First-principles data

We ran HSE12s on Sc2Ni2Si in Immm (-0.75% biaxial strain in the (001) plane) and found that its volume per atom is 15.1 Å^3/atom.

We ran r2SCAN+rVV10 on HfZrN2 in I41/amd and found that its volume per atom is 11.7 Å^3/atom.

We ran HSE06 on dihafnium sulfide in P63/mmc, hexagonal and found that its volume per atom is 19.4 Å^3/atom.

We ran HSE06 on SnPtO4 in I41md, tetragonal and found that its volume per atom is 11.4 Å^3/atom.